Crystal & Space group & Functional & Remark & Maximum zone-center phonon frequency (no LO-TO splitting) [1/cm] \\
\hline
IrGa2 & Fm-3m & N12 & without LO-TO splitting & 202 \\
TaWNb & Amm2 & SevenNet-0 (machine-learned potential) & without LO-TO splitting & 182 \\
half-Heusler ZrRhSb & - & GGA-PBEsol & without LO-TO splitting & 212 \\
TaIn3 & I4/mmm & PET-OMat-S (machine-learned potential) & without LO-TO splitting & 157 \\
Ti3In2Al & P4/mmm & GGA-PBEsol & without LO-TO splitting & 320 \\
Ge4SSe2Te & P4/mmm & PET-OMat-S (machine-learned potential) & without LO-TO splitting & 179 \\
C2H6Zn & P2_1/c & HSE06+D3 & without LO-TO splitting & 3123 \\
Y3GeTe2 & P-3m1 & PET-OMAD-S (machine-learned potential) & without LO-TO splitting & 192 \\